Computed values

ZrMoS₄ [P6̄m2, #187]; PBE+D3(BJ); volume: 19.3 Å³ per atom
HfWO5 [Pm]; PET-OMat-S (machine-learned potential); volume: 14.3 Å³ per atom
MgHf₂Nb [Pmm2, #25]; r2SCAN; volume: 20.9 Å³ per atom
HfTiO₄ [C2/m, #12], (001) in-plane biaxial strain of -2.4%; PBEsol; volume: 12.3 Å³ per atom
AlGaO₃ [R3c, #161], uniaxial strain ε = +0.5% along [0001]; PBEsol; volume: 9.2 Å³ per atom
Mg3Zn5O8 [Pm]; PBE; volume: 12.3 Å³ per atom
Ac [Fm-3m]; PBEsol; volume: 42.3 Å³ per atom
BaZrCo₂Zn₈ [P6̄m2, #187], ferromagnetically ordered; PBE; volume: 16.8 Å³ per atom
Ti2W2Cu [Cm], +2% uniaxial strain along [010]; EAM (force field) (remark: doubtful: it relaxed to a cell whose proportions differ from the given one's by over 8%); volume: 16.0 Å³ per atom
KLa₂VO₆ [C2/m, #12]; PBE+U; volume: 15.4 Å³ per atom
In₃Ag₅O₄ [Pm, #6]; PBEsol; volume: 17.3 Å³ per atom
Ca₂CdH₆ [I4/mmm, #139]; PET-OMAD-S (machine-learned potential); volume: 10.8 Å³ per atom